DFT results

Within LAK on r2SCAN geometries, an O atom (bonded to 3 Ga and 1 Zn; to 2 Ga and 1 Zn without the defect; 3.43 Å from the defect) at interstitial H (charge -1; as a hydroxyl; nearest metals Ga at 2.4 Å, Ga at 2.5 Å, Ga at 2.6 Å, Ga at 3.0 Å and In at 3.1 Å) in amorphous In-Ga-Zn oxide (In:Ga:Zn = 1:4:1) (remark: such values missed their lab check; a learned potential made the glass; metals trap two of the electrons, and in HSE06 such forms are almost never as stable as charge +1) is found to have an oxygen-17 quadrupolar coupling C_Q of -2.27 MHz.
An O atom (bonded to 4 Zn; 3.11 Å from the defect) at interstitial H (charge -1; as a hydroxyl; nearest metals Zn at 2.4 Å, Zn at 2.5 Å, Zn at 2.7 Å, Zn at 2.8 Å and Zn at 2.8 Å) in amorphous In-Zn mixed oxide with a molar In-to-Zn ratio of 1:5 was studied in HSE06 on r2SCAN geometries (remark: such values missed their lab check; a learned potential made the glass; it may ionize in a larger cell; metals trap two of the electrons, and in HSE06 such forms are almost never as stable as charge +1), where its oxygen-17 quadrupolar coupling C_Q equals -2.58 MHz.
Within ωB97M-V/SMD//B3LYP-D4, the first transition state in the aqueous cleavage of the Si-H bond of Si(SiH3)(OH)2-H (a cluster model of silicon) by F⁻ with NH4⁺ (3 further explicit waters, etchant at 1 mol/L, its parts already together, associative path; at this point: Si-F forms) is found to have a Wiberg bond order between the central Si and the leaving H of 0.86, a q_IAO(central Si) of 1.24 e, an IAO partial charge of the leaving hydrogen atom of -0.20 e and a Si-F Wiberg bond order (forming bond) of 0.15.
Within optB88-vdW//rev-vdW-DF2, Al(CH₃CH(CH₂)CH₃)2* + RuCl₂(CO)₃* → Al(CH₃CH(CH₂)CH₃)2Cl* + RuCl(CO)₃* on the Al/Ru-terminated RuAl(110) surface (remark: the same calculation in rev-vdW-DF2 missed its lab check; the saddle has no imaginary mode on a rigid slab) is found to have a barrier height from the separately adsorbed reactants of 0.04 eV.
diffusion of Cl along the Σ3 (112) symmetric tilt grain boundary with a [1-10] tilt axis in bcc W was studied in RPBE (remark: the same calculation in r2SCAN missed its lab check), where its excess energy of Cl on a substitutional site over the most favorable Cl configuration there equals 0.00 eV and its relative stability of the Cl_W–V_W pair (energy above the most stable Cl state there) equals 1.35 eV.
An In atom (with a share of the trapped electrons; neighbours O at 2.07, 2.22, 2.26 and 2.28 Å; nearest metal In at 2.83 Å; 1.9 Å from the defect) at an O vacancy holding one H (charge -1; as H on metal; the missing O was bonded to 3 In and 1 Zn; nearest metals In at 1.9 Å, Zn at 2.2 Å, In at 2.3 Å, In at 2.5 Å and Ga at 3.2 Å) in amorphous phase of In-Ga-Zn-O with 4:1:1 cation stoichiometry was studied in DFT (r2SCAN) (remark: such values missed their lab check, which had only other elements; a learned potential made the glass; it may ionize in a larger cell; metals trap two of the electrons, and in HSE06 such forms are almost never as stable as charge +1), where its ¹¹⁵In C_Q equals -344 MHz and its EFG tensor asymmetry equals 0.50.
Within transition-state theory with Eckart tunneling on PW6B95-D3(BJ)//ωB97X-D3(BJ) (ωB97X-V for some structures), the gas-phase ligand exchange Ru(acac)2(CO)2 + AlCl3 → Ru(acac)Cl(CO)2 + Al(acac)Cl2 (acac: acetylacetonate) (remark: not checked against measurements; in ωB97M-V at 300 °C it's limited by collisions, so only an upper bound; overstated, as the saddle lies below the reactants) is found to have a log10 of the high-pressure-limit rate constant (cm³ molecule⁻¹ s⁻¹) at 100 °C of -9.6, a log10 of the high-pressure-limit rate constant (cm³ molecule⁻¹ s⁻¹) at 200 °C of -9.6, a log10 of the high-pressure-limit rate constant (cm³ molecule⁻¹ s⁻¹) at 300 °C of -9.6 and a log10 of the high-pressure-limit rate constant (cm³ molecule⁻¹ s⁻¹) at 400 °C of -9.5.
Within r2SCAN on HSE06 geometries, Zr on Al's site next to a vacancy of N in wurtzite AlN (P63mc) (charge 0, spin 1, about Cs symmetry, nucleus: Zr with 4 N at 2.10 to 2.86 Å, part of the defect and with the most spin) (remark: hardly checked against measurements for such a metal; the orbital term is left out, and may be large; the isotropic part lacks core polarization; in a test radical the isotropic part was over 25% off the all-electron value) is found to have a b(⁹¹Zr) (axial hf coupling, A∥ = a + 2b) of -6.65 MHz.